Calculated properties

With r2SCAN meta-GGA, we obtain for Cs₂C₂O₄ (dicesium oxalate) in P2₁/c a gap slope with pressure of -31.1 meV/GPa, a calculated gap slope with log volume of 0.73 eV, a calculated least direct gap slope with log volume of 0.58 eV and a hydrostatic bulk modulus of 23.5 GPa.
Calculations on ThNbC₂ in Pnma with r2SCAN meta-GGA yield a unscreened plasma energy of free electrons of 2.81 eV, a least unscreened plasma energy over polarisations of 2.25 eV, a lowest plasmon of 15.99 eV, a sunlight absorbed by an opaque piece of 53 %, a daylight through a 10 nm film of 30 % and a width of hyperbolic range of 0.00 eV.
Calculations on RuRhAlSi in F-43m with r2SCAN meta-GGA yield a reflectance (450 nm) of 43 %, a reflectance (550 nm) of 42 %, a reflectance (633 nm) of 44 % and a reflectance (650 nm) of 45 %.
With r2SCAN+rVV10 shifted to the HSE06 gap, we obtain for K₂Ba₂US₆ in C2/m a refractive index at 589 nm (nearly perpendicular to the ab plane) of 2.18, a refractive index at 589 nm (at 8° from a) of 2.32 and a refractive index at 589 nm (along b) of 2.36.
Calculations on Ca₄RuZn in C2/c with r2SCAN meta-GGA yield a nearest neighbours (Ca–Ru) of 2.88 Å and a nearest neighbours (Ca–Zn) of 3.16 Å.
Calculations on Li(H2SO4)3(HSO4) in P1 with HSE06 hybrid DFT yield a calculated band gap of 8.15 eV.
With r2SCAN meta-GGA, we obtain for B19 MoIr in Pmma an interband ε2 (0.5 eV) of 32, an interband ε2 (0.75 eV) of 23, an interband ε2 (1 eV) of 24, an interband ε2 (1.25 eV) of 23, an interband ε2 (1.5 eV) of 26 and an interband ε2 (2 eV) of 27.
With r2SCAN+rVV10, we obtain for Pb₂U₃Se₈ in C2/m a mean Bader charge (Pb) of 1.05 e, a mean Bader charge (U) of 1.95 e and a mean Bader charge (Se) of -1.00 e.
With r2SCAN meta-GGA, we obtain for FeNi₆Pd in P4/mmm a states at the Fermi level per eV per atom of its element (Fe 3d) of 0.26, a states at the Fermi level per eV per atom of its element (Ni 3d) of 0.82 and a states at the Fermi level per eV per atom of its element (Pd 4d) of 0.54.
With r2SCAN+rVV10, we obtain for Al₃S₃I in Pnma a mean Bader basin volume (Al) of 6.9 Å³, a mean Bader basin volume (S) of 33.8 Å³ and a mean Bader basin volume (I) of 48.3 Å³.
With r2SCAN meta-GGA, we obtain for BaCuCrS₃ in P2₁/m a Curie Weiss temperature of 178 K.
With r2SCAN meta-GGA, we obtain for Y₃RhIr₂In₂Ge in Amm2 a states at the Fermi level of 0.62 per eV per atom.